DFT results

| Formula | Case | Theory | Remark | Result |
|---|---|---|---|---|
| clean CoSi₂(111) terminated by a Si-Co-Si trilayer | reaction Hf(NMe2)4 → Hf(NMe2)3* + NMe2* (Hf(NMe2)4 = tetrakis(dimethylamido)hafnium) at a full inhibitor layer of butanethiol (bound by BuSH → C4H9S* + H*; 3.6 per nm²), 1.10 nm² supercell, gas pressure 10 Pa | transition-state theory on rev-vdW-DF2//r²SCAN+rVV10 | not checked against measurements; a surface atom is drawn up, over an unknown barrier; from a constrained structure, not a true saddle; the final products' energy is unknown; with estimated vibrations | log10 of the site-normalized net reaction rate in s⁻¹ at 150 °C, with competing channels neglected -64.3; log10 of the site-normalized net reaction rate in s⁻¹ at 250 °C, with competing channels neglected -53.5; log10 of the site-normalized net reaction rate in s⁻¹ at 350 °C, with competing channels neglected -46.2 |
| bare Ru(0001) surface | reaction Ru(tmm)(CO)3 → Ru(tmm)(CO)2* + CO* (Ru(tmm)(CO)3 = tricarbonyl(trimethylenemethane)ruthenium) at a full inhibitor layer of (dimethylamino)dimethyl(octyl)silane (bound by SiMe2(nOct)(NMe2) → SiC12H28N* + ½ H2; 1.9 per nm²), 1.57 nm² supercell, gas pressure 10 Pa | transition-state theory on optB88-vdW//r²SCAN+rVV10 | not checked against measurements; from a constrained structure, not a true saddle; the rate leaves out the wait in a deeper state, so may be far too fast; the top may be a constrained point on the way into the layer; with estimated vibrations | log10 of the site-normalized net reaction rate in s⁻¹ at 150 °C, with competing channels neglected 4.2; log10 of the site-normalized net reaction rate in s⁻¹ at 250 °C, with competing channels neglected 3.9; log10 of the site-normalized net reaction rate in s⁻¹ at 350 °C, with competing channels neglected 3.2 |
| bare Cu(111) | reaction HfCp2Me2 → HfC11H13* + CH3* (HfCp2Me2 = bis(cyclopentadienyl)dimethylhafnium) at a full inhibitor layer of aniline (bound by aniline → C6H6N* + ½ H2; 5.4 per nm²), less one molecule per cell,, 1.48 nm² cell, gas at 10 Pa | transition-state theory on r²SCAN+rVV10 | not checked against measurements; a surface atom is drawn up, over an unknown barrier; from a constrained structure, not a true saddle; the final products' energy is unknown; with estimated vibrations | log10 of the site-normalized net reaction rate in s⁻¹ at 150 °C, with competing channels neglected -52.7; log10 of the site-normalized net reaction rate in s⁻¹ at 250 °C, with competing channels neglected -43.0; log10 of the site-normalized net reaction rate in s⁻¹ at 350 °C, with competing channels neglected -36.4 |
| a-WO₃ surface (4.1 OH nm⁻²) representing the native oxide of tungsten | reaction Mo(PhEt)2 → C16H19Mo* + H* (by C-H scission; Mo(PhEt)2 = bis(ethylbenzene)molybdenum), 1.46 nm² supercell, gas pressure 10 Pa | transition-state theory on optB88-vdW//r²SCAN+rVV10 | r2SCAN+rVV10 missed its lab check on sticking probabilities; a by-product's leaving isn't counted; a lower path may exist; a structure isn't fully relaxed; an electron probably moves on adsorption; an upper limit; one patch of a glass that a learned potential made; the adsorbed molecule is an ion; with estimated vibrations | log10 of the site-normalized net reaction rate in s⁻¹ at 150 °C, with competing channels neglected -28.1; log10 of the site-normalized net reaction rate in s⁻¹ at 250 °C, with competing channels neglected -20.6; log10 of the site-normalized net reaction rate in s⁻¹ at 350 °C, with competing channels neglected -15.8; log10 of the site-normalized net reaction rate in s⁻¹ at 450 °C, with competing channels neglected -14.1 |
| aminated monoclinic HfO₂(001) surface with 3.8 NH₂ and 3.8 OH groups per nm² (all in bridging sites) | reaction N-H* + Hf(NMe2)4 → N-Hf(NMe2)3* + HNMe2 (Hf(NMe2)4 = tetrakis(dimethylamido)hafnium), 1.06 nm² supercell, gas pressure 10 Pa | transition-state theory on HSE06-D3(BJ)//r²SCAN+rVV10 | r2SCAN+rVV10 missed its lab check on sticking probabilities; crowded by its periodic images; the slab has a lower form; with estimated vibrations | log10 of the site-normalized net reaction rate in s⁻¹ at 150 °C, with competing channels neglected 4.1; log10 of the site-normalized net reaction rate in s⁻¹ at 250 °C, with competing channels neglected 3.6; log10 of the site-normalized net reaction rate in s⁻¹ at 350 °C, with competing channels neglected 2.2; log10 of the site-normalized net reaction rate in s⁻¹ at 450 °C, with competing channels neglected 1.1 |
| clean TiN(100) | reaction [C8H18O3P]* + Ru(tmm)(CO)3 → [C8H18O3P]Ru(tmm)(CO)2* + CO (Ru(tmm)(CO)3 = tricarbonyl(trimethylenemethane)ruthenium) at a full inhibitor layer of octylphosphonic acid (bound by OctPO3H2 → PC8H18O3* + ½ H2; 5.0 per nm²), less one molecule per cell,, 1.78 nm² supercell, gas pressure 10 Pa | transition-state theory on optB88-vdW//r²SCAN+rVV10 | not checked against measurements; from a constrained structure, not a true saddle; its electronic state is in doubt; the final products' energy is unknown; with estimated vibrations | log10 of the site-normalized net reaction rate in s⁻¹ at 150 °C, with competing channels neglected -41.4; log10 of the site-normalized net reaction rate in s⁻¹ at 250 °C, with competing channels neglected -34.0; log10 of the site-normalized net reaction rate in s⁻¹ at 350 °C, with competing channels neglected -28.9 |
| ZnO(0001) (wurtzite, hydroxylated, bridging OH 5.6/nm²) | reaction O-H* + Hf(NMe2)4 → O-Hf(NMe2)3* + HNMe2 (Hf(NMe2)4 = tetrakis(dimethylamido)hafnium) at a full inhibitor layer of (dimethylamino)trimethylsilane (bound by SiMe3(NMe2) + H* → SiC3H9* + C2H7N; 2.8 per nm²), 1.44 nm² supercell, gas pressure 10 Pa | transition-state theory on HSE06-D3(BJ)//r²SCAN+rVV10 | not checked against measurements; the polar slab has an unscreened field; with estimated vibrations | log10 of the site-normalized net reaction rate in s⁻¹ at 150 °C, with competing channels neglected -37.4; log10 of the site-normalized net reaction rate in s⁻¹ at 250 °C, with competing channels neglected -31.7; log10 of the site-normalized net reaction rate in s⁻¹ at 350 °C, with competing channels neglected -27.8 |
| bare Mo(110) surface | reaction MoO2Cl2 → MoO2Cl* + Cl* at a full inhibitor layer of pinacolborane (bound by HBpin → BC6H12O2* + ½ H2; 2.6 per nm²), 1.54 nm² supercell, gas pressure 10 Pa | transition-state theory on rev-vdW-DF2//r²SCAN+rVV10 | not checked against measurements; from a constrained structure, not a true saddle; its electronic state is in doubt; other bonds change too; the adsorbed precursor is ionized, so this holds only at about one per cell; the top may be a constrained point on the way into the layer; with estimated vibrations | log10 of the site-normalized net reaction rate in s⁻¹ at 250 °C, with competing channels neglected -7.4; log10 of the site-normalized net reaction rate in s⁻¹ at 400 °C, with competing channels neglected -5.8; log10 of the site-normalized net reaction rate in s⁻¹ at 550 °C, with competing channels neglected -4.8 |
| amorphous SiO₂ surface bearing 4.1 OH groups per nm² | reaction O-H* + Si(NCO)4 → O-Si(NCO)3* + HNCO at a full inhibitor layer of (dimethylamino)trimethylsilane (bound by SiMe3(NMe2) + H* → SiC3H9* + C2H7N; 2.8 per nm²), less one molecule per cell,, 1.45 nm² supercell, gas pressure 10 Pa | transition-state theory on ωB97M-V//r²SCAN+rVV10 | not checked against measurements; one patch of a glass that a learned potential made; the slab has a lower form; with estimated vibrations | log10 of the site-normalized net reaction rate in s⁻¹ at 150 °C, with competing channels neglected -11.6; log10 of the site-normalized net reaction rate in s⁻¹ at 250 °C, with competing channels neglected -9.9; log10 of the site-normalized net reaction rate in s⁻¹ at 350 °C, with competing channels neglected -8.7 |
| clean NiAl(110) | reaction Hf(NEtMe)4 → Hf(NEtMe)3* + NEtMe* (Hf(NEtMe)4 = tetrakis(ethylmethylamido)hafnium), 0.92 nm² supercell, gas pressure 10 Pa | transition-state theory on rev-vdW-DF2//r²SCAN+rVV10 | this method missed its lab check on sticking probabilities; crowded by its periodic images; the product can fall back, so it assumes a further step that takes 1 s | log10 of the site-normalized net reaction rate in s⁻¹ at 150 °C, with competing channels neglected -3.8; log10 of the site-normalized net reaction rate in s⁻¹ at 250 °C, with competing channels neglected -4.4; log10 of the site-normalized net reaction rate in s⁻¹ at 350 °C, with competing channels neglected -6.7; log10 of the site-normalized net reaction rate in s⁻¹ at 450 °C, with competing channels neglected -8.3 |
| Co native oxide surface model: wurtzite CoO(0001), 5.7 OH/nm², all bridging | reaction [C2H5O]* + Hf(NMe2)4 → NMe2* + [C2H5O]Hf(NMe2)3 (Hf(NMe2)4 = tetrakis(dimethylamido)hafnium) at a full inhibitor layer of ethanol (bound by EtOH + OH* → C2H5O* + H2O; 5.7 per nm²), 1.40 nm² supercell, gas pressure 10 Pa | transition-state theory on optB88-vdW//r²SCAN+rVV10 | not checked against measurements; an unconfirmed saddle; other bonds change too; this method nearly closes the oxide's gap; with estimated vibrations | log10 of the site-normalized net reaction rate in s⁻¹ at 150 °C, with competing channels neglected -21.2; log10 of the site-normalized net reaction rate in s⁻¹ at 250 °C, with competing channels neglected -18.2; log10 of the site-normalized net reaction rate in s⁻¹ at 350 °C, with competing channels neglected -16.1 |
| disordered RuO2 layer on Ru(0001), with 3.8 OH per nm² (a model of ruthenium's native oxide), carrying the product of O-H* + MoOCl4 → O-MoOCl3* + HCl | reaction MoOCl3* + H2 → MoHCl3(OH)*, 1.57 nm² supercell, gas pressure 10 Pa | transition-state theory on rev-vdW-DF2//r²SCAN+rVV10 | not checked against measurements; its electronic state is in doubt; one patch of a glass that a learned potential made; the product can fall back, so it assumes a further step that takes 1 s; with estimated vibrations | log10 of the site-normalized net reaction rate in s⁻¹ at 150 °C, with competing channels neglected -17.0; log10 of the site-normalized net reaction rate in s⁻¹ at 250 °C, with competing channels neglected -16.0; log10 of the site-normalized net reaction rate in s⁻¹ at 350 °C, with competing channels neglected -15.4; log10 of the site-normalized net reaction rate in s⁻¹ at 450 °C, with competing channels neglected -14.9 |
| amorphous MoO₃ with an OH density of 4.1 nm⁻², as a model of native Mo oxide | reaction Ru(tmm)(CO)3 → Ru(tmm)(CO)2* + CO (Ru(tmm)(CO)3 = tricarbonyl(trimethylenemethane)ruthenium) at a full inhibitor layer of pyridine (bound by pyridine → C5H4N* + H*; 2.0 per nm²), less one molecule per cell,, 1.46 nm² supercell, gas pressure 10 Pa | transition-state theory on rev-vdW-DF2//r²SCAN+rVV10 | not checked against measurements; from a constrained structure, not a true saddle; one patch of a glass that a learned potential made; with estimated vibrations | log10 of the site-normalized net reaction rate in s⁻¹ at 150 °C, with competing channels neglected -13.8; log10 of the site-normalized net reaction rate in s⁻¹ at 250 °C, with competing channels neglected -11.1; log10 of the site-normalized net reaction rate in s⁻¹ at 350 °C, with competing channels neglected -9.3 |
| Cl-capped silicon (100)-(2×1) surface, one Cl on each atom of the dimers | reaction Cl* + MoOCl4 → MoOCl5* (bound by one of its O in the place of that Cl), 1.18 nm² supercell, gas pressure 10 Pa | transition-state theory on rev-vdW-DF2//r²SCAN+rVV10 | this method missed its lab check on sticking probabilities; the product can fall back, so it assumes a further step that takes 1 s; with estimated vibrations | log10 of the site-normalized net reaction rate in s⁻¹ at 150 °C, with competing channels neglected -13.4; log10 of the site-normalized net reaction rate in s⁻¹ at 250 °C, with competing channels neglected -13.2; log10 of the site-normalized net reaction rate in s⁻¹ at 350 °C, with competing channels neglected -13.1; log10 of the site-normalized net reaction rate in s⁻¹ at 450 °C, with competing channels neglected -13.0 |
| bare W(110) surface | reaction [C4H9S]* + HfCp(NMe2)3 → NMe2* + [C4H9S]Hf(C5H5)(NMe2)2 (HfCp(NMe2)3 = (cyclopentadienyl)tris(dimethylamido)hafnium) at a full inhibitor layer of butanethiol (bound by BuSH → C4H9S* + ½ H2; 6.1 per nm²), 1.48 nm² supercell, gas pressure 10 Pa | transition-state theory on rev-vdW-DF2//r²SCAN+rVV10 | not checked against measurements; an inhibitor lifts off the surface, over an unknown barrier; from a constrained structure, not a true saddle; the final products' energy is unknown; with estimated vibrations | log10 of the site-normalized net reaction rate in s⁻¹ at 150 °C, with competing channels neglected -106.8; log10 of the site-normalized net reaction rate in s⁻¹ at 250 °C, with competing channels neglected -87.8; log10 of the site-normalized net reaction rate in s⁻¹ at 350 °C, with competing channels neglected -74.8 |
| rutile SnO₂(110) bearing 4.7 on-top (terminal) OH and 4.7 bridging OH per square nanometre | reaction O-H* + HfCl4 → O-HfCl3* + HCl, 1.29 nm² supercell, gas pressure 10 Pa | transition-state theory on rev-vdW-DF2//r²SCAN+rVV10 | this method missed its lab check on sticking probabilities; sensitive to the slab's thickness | log10 of the site-normalized net reaction rate in s⁻¹ at 150 °C, with competing channels neglected 3.8; log10 of the site-normalized net reaction rate in s⁻¹ at 250 °C, with competing channels neglected 4.1; log10 of the site-normalized net reaction rate in s⁻¹ at 350 °C, with competing channels neglected 4.0; log10 of the site-normalized net reaction rate in s⁻¹ at 450 °C, with competing channels neglected 3.7 |
| bare NiSi(010), in the setting Pnma, whose b is the shortest axis | reaction MoCl5 → MoCl4* + Cl* at a full inhibitor layer of butanethiol (bound by BuSH → C4H9S* + H*; 4.4 per nm²), 1.13 nm² cell, gas at 10 Pa | transition-state theory on optB88-vdW//r²SCAN+rVV10 | not checked against measurements; each molecule is taken to wait as the bound ion; other bonds change too; the adsorbed precursor is ionized, so this holds only at about one per cell; the product can fall back, so it assumes a further step that takes 1 s; the slab has a lower form; with estimated vibrations | log10 of the site-normalized net reaction rate in s⁻¹ at 250 °C, with competing channels neglected -9.4; log10 of the site-normalized net reaction rate in s⁻¹ at 400 °C, with competing channels neglected -9.3; log10 of the site-normalized net reaction rate in s⁻¹ at 550 °C, with competing channels neglected -10.1 |
| Si₀.₅Ge₀.₅(100)-(2×1) with the dangling bond of each dimer atom saturated by one H | reaction Ge-H* + MoO2Cl2 → Ge-Cl* + MoHO2Cl, 1.22 nm² supercell, gas pressure 10 Pa | transition-state theory on optB88-vdW//r²SCAN+rVV10 | r2SCAN+rVV10 missed its lab check on sticking probabilities; one random arrangement of the alloy | log10 of the site-normalized net reaction rate in s⁻¹ at 150 °C, with competing channels neglected -4.2; log10 of the site-normalized net reaction rate in s⁻¹ at 250 °C, with competing channels neglected -3.5; log10 of the site-normalized net reaction rate in s⁻¹ at 350 °C, with competing channels neglected -3.0; log10 of the site-normalized net reaction rate in s⁻¹ at 450 °C, with competing channels neglected -2.6 |
| bare Ir(111) surface | reaction C4H9S* → C4H9* + S* at a full inhibitor layer of butanethiol (bound by BuSH → C4H9S* + ½ H2; 5.7 per nm²), 1.59 nm² supercell | transition-state theory on rev-vdW-DF2//r²SCAN+rVV10 | r2SCAN+rVV10 missed its lab check on layers' densities and losses; the loss may only thin the layer; the product can fall back, so it assumes a further step that takes 1 s; the products may lie far above their lowest places; with estimated vibrations | log10 of the site-normalized net reaction rate in s⁻¹ at 150 °C, with competing channels neglected -1.0; log10 of the site-normalized net reaction rate in s⁻¹ at 250 °C, with competing channels neglected -0.9; log10 of the site-normalized net reaction rate in s⁻¹ at 350 °C, with competing channels neglected -0.8; log10 of the site-normalized net reaction rate in s⁻¹ at 450 °C, with competing channels neglected -0.7 |
| clean c-TaN(100), distorted | reaction C2H3O2* → C2H3O* + O* at a full inhibitor layer of acetic acid (bound by AcOH → C2H3O2* + ½ H2; 5.2 per nm²), 1.54 nm² supercell | transition-state theory on rev-vdW-DF2//r²SCAN+rVV10 | r2SCAN+rVV10 missed its lab check on layers' densities and losses; a structure isn't fully relaxed; faster ways of decomposing weren't searched; the ideal slab's distortion is peculiar to this cell; the product can fall back, so it assumes a further step that takes 1 s; the products may lie far above their lowest places; with estimated vibrations | log10 of the site-normalized net reaction rate in s⁻¹ at 150 °C, with competing channels neglected -19.6; log10 of the site-normalized net reaction rate in s⁻¹ at 250 °C, with competing channels neglected -15.9; log10 of the site-normalized net reaction rate in s⁻¹ at 350 °C, with competing channels neglected -13.3; log10 of the site-normalized net reaction rate in s⁻¹ at 450 °C, with competing channels neglected -11.5 |
| hydroxylated monoclinic ZrO₂ (-111) surface with a bridging OH density of 4.5 nm⁻² | reaction O-H* + Ru(cymene)(chd) → O-Ru(cymene)(chd·H)* (Ru(cymene)(chd) = (1,3-cyclohexadiene)(p-cymene)ruthenium), 1.33 nm² supercell, gas pressure 10 Pa | transition-state theory on optB88-vdW//r²SCAN+rVV10 | r2SCAN+rVV10 missed its lab check on sticking probabilities; a lower path may exist; the product can fall back, so it assumes a further step that takes 1 s; the saddle may be that of another motion; with estimated vibrations | log10 of the site-normalized net reaction rate in s⁻¹ at 150 °C, with competing channels neglected -11.2; log10 of the site-normalized net reaction rate in s⁻¹ at 250 °C, with competing channels neglected -11.9; log10 of the site-normalized net reaction rate in s⁻¹ at 350 °C, with competing channels neglected -12.5; log10 of the site-normalized net reaction rate in s⁻¹ at 450 °C, with competing channels neglected -12.8 |